HSE06 predicts that a nearest-neighbor Sc(Hf)–Sn(Hf) pair in baddeleyite-type HfO2 has an Eb (> 0 is attractive) for Fermi energy at mid-gap of 0.03 eV, an Eb (> 0 is attractive) for Fermi energy at the conduction band edge of -0.26 eV and an Eb (> 0 is attractive) for neutral defects of 0.02 eV.
r2SCAN predicts that a nearest-neighbor C(Al)–O(i) pair in alpha-Al2O3 (remark: some electrons of C_Al–O_i(-5) may be the host's own; C_Al–O_i(-5) may not be converged; the host may rearrange around C_Al(-3)) has an Eb (> 0 is attractive) for C(Al)[3-] + O(i)[2-] ⇌ (C(Al)–O(i))[5-] of -0.43 eV.